First-principles data

CHCHCCHCHCHCCH* → CHCHCCHCHCHCC* + H* on Rh(100) was studied in harmonic transition-state theory on r2SCAN+rVV10//rev-vdW-DF2 (remark: the same calculation in rev-vdW-DF2 missed its lab check on barriers), where its log10 of the forward rate constant in s⁻¹ (200 °C) equals 5.8, its log10 of the forward rate constant in s⁻¹ (300 °C) equals 7.1, its log10 of the forward rate constant in s⁻¹ (400 °C) equals 8.1 and its log10 of the backward rate constant in s⁻¹ (300 °C, per site at unit coverages) equals 6.8. Within harmonic transition-state theory on rev-vdW-DF2, CH3CH2CH2C* → CH3CH2CHC* + H* on Si-terminated HfSi(210) (b < c < a) (remark: this method missed its lab check on barriers) is found to have a log10 of the forward rate constant in s⁻¹ (200 °C) of 8.4, a log10 of the forward rate constant in s⁻¹ (300 °C) of 9.2, a log10 of the forward rate constant in s⁻¹ (400 °C) of 9.8 and a log10 of the backward rate constant in s⁻¹ (300 °C, per site at unit coverages) of 9.5. Within harmonic transition-state theory on optB88-vdW//rev-vdW-DF2, *AlCl2I → *AlCl2 + *I on Ni2Al3(10-11) (Al-terminated) (remark: the same calculation in rev-vdW-DF2 missed its lab check on barriers) is found to have a log10 of the forward rate constant in s⁻¹ (200 °C) of 9.9, a log10 of the forward rate constant in s⁻¹ (300 °C) of 10.4, a log10 of the forward rate constant in s⁻¹ (400 °C) of 10.8, a log10 of the backward rate constant in s⁻¹ (300 °C, per site at unit coverages) of 10.0 and a log10 of the reaction probability per collision from the gas (300 °C) of 0.0. Within harmonic transition-state theory on rev-vdW-DF2, the reaction Ru(dmpd)2* → Ru(CH3C(CH2)CC(CH2)CH3)(dmpd)* + H* on Ru(10-11) (dmpd: 2,4-dimethylpentadienyl) (remark: this method missed its lab check on barriers; the barrier may be far too high, as the path may not begin at the reactant's lowest pose) is found to have a log10 of the forward rate constant in s⁻¹ (200 °C) of 6.5, a log10 of the forward rate constant in s⁻¹ (300 °C) of 7.5, a log10 of the forward rate constant in s⁻¹ (400 °C) of 8.3 and a log10 of the reaction probability per collision from the gas (300 °C) of 0.0. SiH3N(C(CH3)(NCH(CH3)2))(CH(CH3)2)* → iPr-amd* + SiH3* on Cu(111) (iPr-amd: N,N'-diisopropylacetamidinate) was studied in harmonic transition-state theory on RPBE//rev-vdW-DF2 (remark: a lower, chelated state may have been missed; the reactant is unbound in this method, so this means little), where its log10 of the forward rate constant in s⁻¹ (200 °C) equals 6.1, its log10 of the forward rate constant in s⁻¹ (300 °C) equals 7.3 and its log10 of the forward rate constant in s⁻¹ (400 °C) equals 8.1. Within harmonic transition-state theory on rev-vdW-DF2, conversion of surface-bound cyclo[C(CH2CH2)CHCHCHCH] to cyclo[C(CH2CH)CHCHCHCH] by O adatoms, with OH* as co-product, on Ir(100) (remark: this method missed its lab check on barriers; a lower minimum lies just before the saddle) is found to have a log10 of the forward rate constant in s⁻¹ (200 °C, per site at unit coverages) of 7.4, a log10 of the forward rate constant in s⁻¹ (300 °C, per site at unit coverages) of 8.3 and a log10 of the forward rate constant in s⁻¹ (400 °C, per site at unit coverages) of 8.9. MoOF4* → MoOF3* + F* on Mo(321) was studied in harmonic transition-state theory on rev-vdW-DF2 (remark: this method missed its lab check on barriers; it probably has a faster way to split; no saddle, as the path falls straight to the products; further bonds break past the saddle), where its log10 of the forward rate constant in s⁻¹ (200 °C) equals 12.7, its log10 of the forward rate constant in s⁻¹ (300 °C) equals 12.8, its log10 of the forward rate constant in s⁻¹ (400 °C) equals 12.8, its log10 of the backward rate constant in s⁻¹ (300 °C, per site at unit coverages) equals -0.4 and its log10 of the reaction probability per collision from the gas (300 °C) equals 0.0. Within harmonic transition-state theory on r2SCAN+rVV10//rev-vdW-DF2, Zr(CH3)2(ads) → Zr(CH3)(ads) + CH3(ads) on ZrSi2(021) (Si termination, axis order c < a < b) (remark: the same calculation in rev-vdW-DF2 missed its lab check on barriers; the barrier may be too low, as DFT didn't follow the whole path) is found to have a log10 of the forward rate constant in s⁻¹ (200 °C) of 9.2, a log10 of the forward rate constant in s⁻¹ (300 °C) of 9.8, a log10 of the forward rate constant in s⁻¹ (400 °C) of 10.2 and a log10 of the backward rate constant in s⁻¹ (300 °C, per site at unit coverages) of 3.0. Within harmonic transition-state theory on r2SCAN+rVV10//rev-vdW-DF2, SiH2Cl2* → SiHCl2* + H* on Si-terminated C54-TiSi2(111) with preadsorbed CH3CH(CH3)O at 4.4 nm⁻² (1.36 nm² of surface per periodic cell) (remark: the same calculation in rev-vdW-DF2 missed its lab check on clean surfaces' barriers; the surface itself rearranges; the layer rearranges into a lower form than its reference; an adsorbed state may be short-lived; the layer has a lower arrangement that the search missed; counts from the reactant's rearranged layer; the top may be too high, as its layer is in a higher form than the reactant's; the search may have missed a lower arrangement of the layer; getting through the layer probably has a higher barrier) is found to have a log10 of the forward rate constant in s⁻¹ (200 °C) of -0.4, a log10 of the forward rate constant in s⁻¹ (300 °C) of 1.6 and a log10 of the forward rate constant in s⁻¹ (400 °C) of 3.0. Within harmonic transition-state theory on RPBE//rev-vdW-DF2, the dissociation of adsorbed Si3H8 into adsorbed SiH3SiHSiH3 and H on the Cl-covered, Si-terminated Mo3Si(110) surface (8.9 Cl nm⁻²) (1.35 nm² of surface per periodic cell) (remark: the saddle has no imaginary mode on a rigid slab; the layer rearranges into a higher form than its reference, and a lower one may exist; the barrier may be too low, as DFT didn't follow the whole path; the saddle is mainly another motion than the bond's breaking; the reactant is unbound in this method, so this means little) is found to have a log10 of the forward rate constant in s⁻¹ (200 °C) of -29.9, a log10 of the forward rate constant in s⁻¹ (300 °C) of -23.0 and a log10 of the forward rate constant in s⁻¹ (400 °C) of -18.2. chlorine transfer to the surface (Ti(CH3)Cl3* → Ti(CH3)Cl2* + Cl*) on Al-terminated Al3Ti(110) with an initial Al adatom density of 17.1 nm⁻² (1.4 nm² of surface per periodic cell) was studied in harmonic transition-state theory on optB88-vdW//rev-vdW-DF2 (remark: the same calculation in rev-vdW-DF2 missed its lab check on clean surfaces' barriers; DFT didn't follow the whole path; may be too fast, as any rise to the separated fragments isn't counted), where its log10 of the forward rate constant in s⁻¹ (200 °C) equals 10.5, its log10 of the forward rate constant in s⁻¹ (300 °C) equals 10.7, its log10 of the forward rate constant in s⁻¹ (400 °C) equals 10.9 and its log10 of the reaction probability per collision from the gas (300 °C) equals -0.5. Within harmonic transition-state theory on rev-vdW-DF2, the reaction Co(tmeda)Cl2* → Co(tmeda)Cl* + Cl* on Si-terminated CoSi2(111) precovered with 8.1 H per nm² (1.49 nm² cell, tmeda: tetramethylethylenediamine) (remark: this method missed its lab check on clean surfaces' barriers; an adsorbed state may be short-lived; it may split as it lands; the layer has a lower arrangement that the search missed; the barrier may be far too high, as the path may not begin at the reactant's lowest pose; the barrier may be far too high, as the top wasn't joined to the reactant; no saddle, as the path falls straight to the products; may be too fast, as any rise to the separated fragments isn't counted) is found to have a log10 of the forward rate constant in s⁻¹ (200 °C) of 8.8, a log10 of the forward rate constant in s⁻¹ (300 °C) of 9.3 and a log10 of the forward rate constant in s⁻¹ (400 °C) of 9.7. Within harmonic transition-state theory on RPBE//rev-vdW-DF2, the reaction Rh(cyclo[CCHCHCHCH])* → Rh* + cyclo[CCHCHCHCH]* on Si-terminated MnP-type RhSi(011) (axes b < a < c) precovered with 15.2 Si per nm² (1.58 nm² of surface per periodic cell) (remark: the surface itself rearranges; an adsorbed state may be short-lived; the saddle has no imaginary mode on a rigid slab) is found to have a log10 of the forward rate constant in s⁻¹ (200 °C) of 0.1, a log10 of the forward rate constant in s⁻¹ (300 °C) of 2.4 and a log10 of the forward rate constant in s⁻¹ (400 °C) of 3.9. the reaction SiCl2I* → SiCl2* + I* on Si-terminated Mo5Si3(110) was studied in harmonic transition-state theory on r2SCAN+rVV10//rev-vdW-DF2 (remark: the same calculation in rev-vdW-DF2 missed its lab check on barriers; the saddle is mainly another motion than the bond's breaking), where its log10 of the forward rate constant in s⁻¹ (200 °C) equals 12.7, its log10 of the forward rate constant in s⁻¹ (300 °C) equals 12.7, its log10 of the forward rate constant in s⁻¹ (400 °C) equals 12.7 and its log10 of the backward rate constant in s⁻¹ (300 °C, per site at unit coverages) equals 0.2. the reaction Al(C2H5)3Cl* + RuCl3* → Al(C2H5)2Cl* + Ru(C2H5)Cl3* on the Al/Ru-terminated RuAl(110) surface was studied in harmonic transition-state theory on rev-vdW-DF2 (remark: this method missed its lab check on barriers; a bond is so stretched that an adsorbate may be little more than its pieces; the barrier may be far too high, as the path may not begin at the reactant's lowest pose; no saddle, as the path falls straight to the products), where its log10 of the forward rate constant in s⁻¹ (200 °C, per site at unit coverages) equals 8.2, its log10 of the forward rate constant in s⁻¹ (300 °C, per site at unit coverages) equals 8.8 and its log10 of the forward rate constant in s⁻¹ (400 °C, per site at unit coverages) equals 9.3. Within harmonic transition-state theory on rev-vdW-DF2, HBr* + O* → OH* + Br* on the Mo/Si-terminated (110) surface of tetragonal MoSi2 (remark: this method missed its lab check on barriers) is found to have a log10 of the forward rate constant in s⁻¹ (200 °C, per site at unit coverages) of 10.2, a log10 of the forward rate constant in s⁻¹ (300 °C, per site at unit coverages) of 10.5, a log10 of the forward rate constant in s⁻¹ (400 °C, per site at unit coverages) of 10.8 and a log10 of the backward rate constant in s⁻¹ (300 °C, per site at unit coverages) of 4.6. Within harmonic transition-state theory on rev-vdW-DF2, the reaction CH2N* → CH2* + N* on Al-terminated D023-ZrAl3(110) (remark: this method missed its lab check on barriers) is found to have a log10 of the forward rate constant in s⁻¹ (200 °C) of -0.2, a log10 of the forward rate constant in s⁻¹ (300 °C) of 2.2, a log10 of the forward rate constant in s⁻¹ (400 °C) of 3.9 and a log10 of the backward rate constant in s⁻¹ (300 °C, per site at unit coverages) of -4.0. the reaction CHC* → CH* + C* on Sc/Si-terminated ScSi(010) (axes c < a < b) was studied in harmonic transition-state theory on r2SCAN+rVV10//rev-vdW-DF2 (remark: the same calculation in rev-vdW-DF2 missed its lab check on barriers), where its log10 of the forward rate constant in s⁻¹ (200 °C) equals -5.1, its log10 of the forward rate constant in s⁻¹ (300 °C) equals -1.9, its log10 of the forward rate constant in s⁻¹ (400 °C) equals 0.3 and its log10 of the backward rate constant in s⁻¹ (300 °C, per site at unit coverages) equals 3.3. Within harmonic transition-state theory on rev-vdW-DF2, the reaction cyclo[CCCCHCHCH]* → CCHCHCHCC* on Si-terminated tetragonal WSi2(112) precovered with 14.5 Si per nm² (1.24 nm² of surface per periodic cell) (remark: this method missed its lab check on clean surfaces' barriers; the surface itself rearranges; the layer rearranges into a lower form than its reference; the search may have missed a lower arrangement of the layer) is found to have a log10 of the forward rate constant in s⁻¹ (200 °C) of -10.5, a log10 of the forward rate constant in s⁻¹ (300 °C) of -6.3 and a log10 of the forward rate constant in s⁻¹ (400 °C) of -3.4. Within harmonic transition-state theory on rev-vdW-DF2, the reaction W(C6H6)* → W(cyclo[CCHCHCHCHCH])* + H* on W(110) (remark: this method missed its lab check on barriers; an adsorbate's ring lies on the surface, and has nearly left its metal) is found to have a log10 of the forward rate constant in s⁻¹ (200 °C) of 5.7, a log10 of the forward rate constant in s⁻¹ (300 °C) of 7.1, a log10 of the forward rate constant in s⁻¹ (400 °C) of 8.0 and a log10 of the backward rate constant in s⁻¹ (300 °C, per site at unit coverages) of 1.5. Within harmonic transition-state theory on rev-vdW-DF2, the reaction Al(CH3CH(CH2)CH3)3I* → Al(CH3CH(CH2)CH3)3* + I* on Al/Cu-terminated θ-CuAl2(101) (remark: this method missed its lab check on barriers; no saddle was found on the path) is found to have a log10 of the forward rate constant in s⁻¹ (200 °C) of 12.3, a log10 of the forward rate constant in s⁻¹ (300 °C) of 12.6, a log10 of the forward rate constant in s⁻¹ (400 °C) of 12.9 and a log10 of the backward rate constant in s⁻¹ (300 °C, per site at unit coverages) of 9.5. Within harmonic transition-state theory on rev-vdW-DF2, Ta(CH3O)4* → Ta(CH3O)3* + CH3O* on the N-terminated ε-TaN(10-11) surface (remark: this method missed its lab check on barriers) is found to have a log10 of the forward rate constant in s⁻¹ (200 °C) of 7.4, a log10 of the forward rate constant in s⁻¹ (300 °C) of 8.6, a log10 of the forward rate constant in s⁻¹ (400 °C) of 9.5 and a log10 of the backward rate constant in s⁻¹ (300 °C, per site at unit coverages) of 5.0. Within harmonic transition-state theory on r2SCAN+rVV10//rev-vdW-DF2, Si3H8* → SiH3SiHSiH3* + H* on a NiSi(111) slab (Ni/Si-terminated) with a preadsorbed Cp coverage of 1.9 nm⁻² (1.54 nm² of surface per periodic cell) (remark: the same calculation in rev-vdW-DF2 missed its lab check on clean surfaces' barriers; the saddle has no imaginary mode on a rigid slab; getting through the layer probably has a higher barrier) is found to have a log10 of the forward rate constant in s⁻¹ (200 °C) of 13.0, a log10 of the forward rate constant in s⁻¹ (300 °C) of 12.8, a log10 of the forward rate constant in s⁻¹ (400 °C) of 12.6, a log10 of the backward rate constant in s⁻¹ (300 °C, per site at unit coverages) of -0.2 and a log10 of the reaction probability per collision from the gas (300 °C, if the layer doesn't block it) of 0.0. SiH4* → SiH3* + H* on Ru/Si-terminated CsCl-type RuSi(110) with 8.2 Cl/nm² preadsorbed (0.97 nm² of surface per periodic cell) was studied in harmonic transition-state theory on r2SCAN+rVV10//rev-vdW-DF2 (remark: the same calculation in rev-vdW-DF2 missed its lab check on clean surfaces' barriers; the surface itself rearranges; the layer has a lower arrangement that the search missed; the layer rearranges into a higher form than its reference, and a lower one may exist; the search may have missed a lower arrangement of the layer), where its log10 of the forward rate constant in s⁻¹ (200 °C) equals 9.2, its log10 of the forward rate constant in s⁻¹ (300 °C) equals 9.9 and its log10 of the forward rate constant in s⁻¹ (400 °C) equals 10.4.